First-principles data

Task: estimate the r2SCAN result for BiInO6Ta(110) (P4_2nm) (O termination above 2 O).
Answer: outer atoms move out from slab middle (O) -0.07 Å

Task: estimate the r2SCAN result for Ba2O3Sr(103) (Fddd) (Ba2O3Sr termination above Ba2O3Sr).
Answer: outer atoms move out from slab middle (O) -0.14 Å, outer atoms move out from slab middle (Ba) 0.04 Å and outer atoms move out from slab middle (Sr) -0.14 Å

Task: estimate the r2SCAN result for GeO5SnSr(100) (C2/c) (O termination above O and SrSnGeO).
Answer: outer atoms move out from slab middle (O) -0.18 Å

Q: What does r2SCAN give for the (100) surface of LaMg5Ir2 (Immm) (ending in LaMg5Ir2 over LaMg5Ir2)?
A: The outer atoms move out from slab middle (La) is -0.36 Å and the outer atoms move out from slab middle (Ir) is -0.20 Å.

Task: estimate the r2SCAN result for RhSmZn(001) (Pnma) (Zn termination above Rh).
Answer: outer atoms move out from slab middle (Zn) -0.09 Å

Q: What does r²SCAN+rVV10 give for the (101) surface of Y2Se2S (Immm) (ending in YSe over S)?
A: The outer atoms move out from slab middle (Se) is 0.21 Å and the outer atoms move out from slab middle (Y) is -0.21 Å.

Task: estimate the r2SCAN result for Ag3Sn(111) (Fm-3m) (half a plane of Sn termination above Ag).
Answer: outer atoms move out from slab middle (Sn) -0.21 Å

Q: What does r2SCAN give for the (20-1) surface of Bi2(SO4)3 (C2/c) (ending in O over O and 2 O)?
A: The outer atoms move out from slab middle (O) is -0.05 Å.